According to r²SCAN + SOC, electron carriers in Cu₂CdSiTe₂S₂ [Fmm2] (remark: The undoped crystal's own electrons and holes change the coefficient by 10 μV/K or more up to 10¹⁹ per cm³ at 900 K, and the second set's often at heavier doping and lower temperature too. Those values hang on the gap, and on giving electrons and holes the same relaxation time. r2SCAN usually makes a gap too narrow. HSE06 gives these bands a gap of 1.14 eV) has a Seebeck coefficient at 300 K and a carrier concentration of 1e+18 cm⁻³ of -350 μV K⁻¹, a Seebeck coefficient at 300 K and a carrier concentration of 1e+19 cm⁻³ of -179 μV K⁻¹ and a Seebeck coefficient at 300 K and a carrier concentration of 1e+20 cm⁻³ of -62 μV K⁻¹.
At the r²SCAN + SOC level, holes in Sr2LaBiO6 [P21/c] shows a Seebeck coefficient at 300 K and a carrier concentration of 1e+18 cm⁻³ of 666 μV K⁻¹, a Seebeck coefficient at 300 K and a carrier concentration of 1e+19 cm⁻³ of 469 μV K⁻¹, a Seebeck coefficient at 300 K and a carrier concentration of 1e+20 cm⁻³ of 280 μV K⁻¹ and a Seebeck coefficient at 300 K and a carrier concentration of 1e+21 cm⁻³ of 120 μV K⁻¹.
At the HSE06 + SOC level, p-type carriers in NaGeTaO₅ [C2/c] (remark: The holes are so heavy that they may hop rather than move in bands, which the calculation assumes) shows a Seebeck coefficient at 300 K and a carrier concentration of 1e+18 cm⁻³ of 756 μV K⁻¹, a Seebeck coefficient at 300 K and a carrier concentration of 1e+19 cm⁻³ of 557 μV K⁻¹, a Seebeck coefficient at 300 K and a carrier concentration of 1e+20 cm⁻³ of 359 μV K⁻¹ and a Seebeck coefficient at 300 K and a carrier concentration of 1e+21 cm⁻³ of 166 μV K⁻¹.
According to r²SCAN + SOC, p-type carriers in BiAsTe₃ [P2₁/m] (remark: The undoped crystal's own electrons and holes change the coefficient by 10 μV/K or more up to 10¹⁸ per cm³ at 300 K, up to 10²⁰ at 600 K and up to 10²⁰ at 900 K, and the second set's often at heavier doping and lower temperature too. Those values, of which some even have their sign reversed, hang on the gap, and on giving electrons and holes the same relaxation time. r2SCAN usually makes a gap too narrow. HSE06 gives these bands a gap of 0.40 eV) has a Seebeck coefficient at 300 K and a carrier concentration of 1e+18 cm⁻³ of 506 μV K⁻¹, a Seebeck coefficient at 300 K and a carrier concentration of 1e+19 cm⁻³ of 369 μV K⁻¹, a Seebeck coefficient at 300 K and a carrier concentration of 1e+20 cm⁻³ of 188 μV K⁻¹ and a Seebeck coefficient at 300 K and a carrier concentration of 1e+21 cm⁻³ of 60 μV K⁻¹.
At the HSE06 + SOC level, p-type carriers in Ba₂Sr₂Bi₂S [I4/mmm] shows a Seebeck coefficient at 300 K and a carrier concentration of 1e+18 cm⁻³ of 435 μV K⁻¹, a Seebeck coefficient at 300 K and a carrier concentration of 1e+19 cm⁻³ of 244 μV K⁻¹, a Seebeck coefficient at 300 K and a carrier concentration of 1e+20 cm⁻³ of 86 μV K⁻¹ and a Seebeck coefficient at 300 K and a carrier concentration of 1e+21 cm⁻³ of 14 μV K⁻¹.
According to HSE06 + SOC, holes in SrAg2O2 [I41/amd] has a Seebeck coefficient at 300 K and a carrier concentration of 1e+18 cm⁻³ of 600 μV K⁻¹, a Seebeck coefficient at 300 K and a carrier concentration of 1e+19 cm⁻³ of 402 μV K⁻¹, a Seebeck coefficient at 300 K and a carrier concentration of 1e+20 cm⁻³ of 215 μV K⁻¹ and a Seebeck coefficient at 300 K and a carrier concentration of 1e+21 cm⁻³ of 75 μV K⁻¹.
According to HSE06 + SOC, electrons in NaGe3P3 [Pmc21] has a Seebeck coefficient at 300 K and a carrier concentration of 1e+18 cm⁻³ of -371 μV K⁻¹, a Seebeck coefficient at 300 K and a carrier concentration of 1e+19 cm⁻³ of -184 μV K⁻¹, a Seebeck coefficient at 300 K and a carrier concentration of 1e+20 cm⁻³ of -60 μV K⁻¹ and a Seebeck coefficient at 300 K and a carrier concentration of 1e+21 cm⁻³ of -72 μV K⁻¹.
According to HSE06 + SOC, electron carriers in chondrodite Mg₅Si₂O₈F₂ has a Seebeck coefficient at 300 K and a carrier concentration of 1e+18 cm⁻³ of -387 μV K⁻¹, a Seebeck coefficient at 300 K and a carrier concentration of 1e+19 cm⁻³ of -198 μV K⁻¹ and a Seebeck coefficient at 300 K and a carrier concentration of 1e+20 cm⁻³ of -60 μV K⁻¹.
According to r²SCAN + SOC, p-type carriers in YAuSn [P6₃mc] (remark: The undoped crystal's own electrons and holes change the coefficient by 10 μV/K or more up to 10²⁰ per cm³ at 300 K, up to 10²⁰ at 600 K and up to 10²⁰ at 900 K, and the second set's often at heavier doping and lower temperature too. Those values, of which some even have their sign reversed, hang on the overlap, and on giving electrons and holes the same relaxation time. r2SCAN can close a real gap. HSE06 gives these bands no gap) has a Seebeck coefficient at 300 K and a carrier concentration of 1e+18 cm⁻³ of -17 μV K⁻¹, a Seebeck coefficient at 300 K and a carrier concentration of 1e+19 cm⁻³ of -17 μV K⁻¹, a Seebeck coefficient at 300 K and a carrier concentration of 1e+20 cm⁻³ of -11 μV K⁻¹ and a Seebeck coefficient at 300 K and a carrier concentration of 1e+21 cm⁻³ of 3 μV K⁻¹.
According to r²SCAN + SOC, electron carriers in Y₆WO₁₂ [R3̄] (remark: The electrons are so heavy that they may hop rather than move in bands, which the calculation assumes) has a Seebeck coefficient at 300 K and a carrier concentration of 1e+18 cm⁻³ of -747 μV K⁻¹, a Seebeck coefficient at 300 K and a carrier concentration of 1e+19 cm⁻³ of -548 μV K⁻¹, a Seebeck coefficient at 300 K and a carrier concentration of 1e+20 cm⁻³ of -349 μV K⁻¹ and a Seebeck coefficient at 300 K and a carrier concentration of 1e+21 cm⁻³ of -142 μV K⁻¹.
At the r²SCAN + SOC level, electron carriers in Y(SeO₃)F [P2₁/m] shows a Seebeck coefficient at 300 K and a carrier concentration of 1e+18 cm⁻³ of -592 μV K⁻¹, a Seebeck coefficient at 300 K and a carrier concentration of 1e+19 cm⁻³ of -395 μV K⁻¹, a Seebeck coefficient at 300 K and a carrier concentration of 1e+20 cm⁻³ of -204 μV K⁻¹ and a Seebeck coefficient at 300 K and a carrier concentration of 1e+21 cm⁻³ of -63 μV K⁻¹.
According to r²SCAN + SOC, p-type carriers in K₂SnO₂ [P2₁2₁2₁] has a Seebeck coefficient at 300 K and a carrier concentration of 1e+18 cm⁻³ of 583 μV K⁻¹, a Seebeck coefficient at 300 K and a carrier concentration of 1e+19 cm⁻³ of 386 μV K⁻¹, a Seebeck coefficient at 300 K and a carrier concentration of 1e+20 cm⁻³ of 198 μV K⁻¹ and a Seebeck coefficient at 300 K and a carrier concentration of 1e+21 cm⁻³ of 62 μV K⁻¹.
At the HSE06 + SOC level, electron carriers in cubic perovskite KCdF₃ shows a Seebeck coefficient at 300 K and a carrier concentration of 1e+18 cm⁻³ of -396 μV K⁻¹, a Seebeck coefficient at 300 K and a carrier concentration of 1e+19 cm⁻³ of -206 μV K⁻¹ and a Seebeck coefficient at 300 K and a carrier concentration of 1e+20 cm⁻³ of -65 μV K⁻¹.
At the r²SCAN + SOC level, electron carriers in Ba₅Sb₄ [Cmce] (remark: The undoped crystal's own electrons and holes change the coefficient by 10 μV/K or more up to 10¹⁹ per cm³ at 600 K and up to 10²⁰ at 900 K, and the second set's often at heavier doping and lower temperature too. Those values, of which some even have their sign reversed, hang on the gap, and on giving electrons and holes the same relaxation time. r2SCAN usually makes a gap too narrow. HSE06 gives these bands a gap of 0.69 eV) shows a Seebeck coefficient at 300 K and a carrier concentration of 1e+18 cm⁻³ of -717 μV K⁻¹, a Seebeck coefficient at 300 K and a carrier concentration of 1e+19 cm⁻³ of -520 μV K⁻¹, a Seebeck coefficient at 300 K and a carrier concentration of 1e+20 cm⁻³ of -324 μV K⁻¹ and a Seebeck coefficient at 300 K and a carrier concentration of 1e+21 cm⁻³ of -134 μV K⁻¹.
According to HSE06 + SOC, p-type carriers in BiMg₂GaO₆ [R3] has a Seebeck coefficient at 300 K and a carrier concentration of 1e+18 cm⁻³ of 742 μV K⁻¹, a Seebeck coefficient at 300 K and a carrier concentration of 1e+19 cm⁻³ of 544 μV K⁻¹, a Seebeck coefficient at 300 K and a carrier concentration of 1e+20 cm⁻³ of 348 μV K⁻¹ and a Seebeck coefficient at 300 K and a carrier concentration of 1e+21 cm⁻³ of 168 μV K⁻¹.
At the r²SCAN + SOC level, p-type carriers in Mg₂Al₂Se₅ [P3̄m1] shows a Seebeck coefficient at 300 K and a carrier concentration of 1e+18 cm⁻³ of 467 μV K⁻¹, a Seebeck coefficient at 300 K and a carrier concentration of 1e+19 cm⁻³ of 270 μV K⁻¹, a Seebeck coefficient at 300 K and a carrier concentration of 1e+20 cm⁻³ of 98 μV K⁻¹ and a Seebeck coefficient at 300 K and a carrier concentration of 1e+21 cm⁻³ of 64 μV K⁻¹.